[DFT-r2SCAN] trigonal MgSeTe2Zn2 [P3m1, No. 156], uniaxial strain ∥ [0001]: +1.2%: lattice constant a = 4.275 Å, lattice constant c = 10.70 Å, density = 4.800 g/cm³, mean distance to the nearest neighbour = 2.609 Å, shortest distance from Te to its first shell of neighbours = 2.635 Å, longest distance from Te to its first shell of neighbours = 2.724 Å